DFT results

Sn₄MgSe₅ (R3̄m)
functional: LDA+SOC
remark: doubtful: it includes the strain energy of another functional's geometry
E_form: -0.6 eV/atom

CaSrNI (R3̄m)
functional: DFT-r2SCAN
calculated min. direct gap: 2.495 eV